Calculated properties

compound	symmetry	system	theory	remark	A$_{iso}$(²⁹Si) [MHz]	anisotropic part b of the silicon-29 hyperfine interaction (where A∥ = a + 2b) [MHz]
diamond cubic Si	Fd-3m, no. 227	Mn$_{\mathrm{Si}}$, charge 0, spin 3/2, about C3v symmetry, nucleus: Si with 4 Si at 2.33 to 2.36 Å, 3.85 Å from the atom with the most spin, mean of 3 alike	DD-PBE0 on HSE06 geometries	may be spin-contaminated; the isotropic part lacks core polarization	-3.52	-0.29
4H-SiC	P6$_{3}$mc, no. 186	Ni$_{\mathrm{i}}$, 4H polytype, charge +1, spin 1/2, about Cs symmetry, nucleus: Si with 4 C at 1.85 to 1.89 Å, 3.74 Å from the atom with the most spin	PBEsol on HSE06 geometries	the isotropic part lacks core polarization	6.49	-0.02
beta-Si3N4	P63/m	interstitial H, charge 0, spin 1/2, about C3h symmetry, nucleus: Si with 4 N at 1.73 to 1.74 Å, 3.06 Å from the atom with the most spin, mean of 6 alike	HSE	this charge is never the stable one; the isotropic part lacks core polarization	-0.23	-0.60
α-quartz SiO$_{2}$	P3$_{2}$21, no. 154	Si$_{\mathrm{i}}$, charge +1, spin 1/2, about C1 symmetry, nucleus: Si with 3 O at 1.59 to 1.62 Å and 1 Si at 2.30 Å, 2.3 Å from the atom with the most spin	PBEsol on HSE06 geometries	the state is in doubt; the isotropic part lacks core polarization	-269	-15.7